First-principles data

Compound, Space group, Theory, Result
Hf2Zr2MoWIr2, P-4m2, RPA@r²SCAN, formation energy referenced to the F-43m phases of HfZrMoIr and HfZrWIr -3.947 meV per atom
Mo3S2SeTe3, "Cm, #8", r²SCAN+rVV10, unit cell dimension a 13.64 Å; lattice constant b 3.381 Å; c 10.90 Å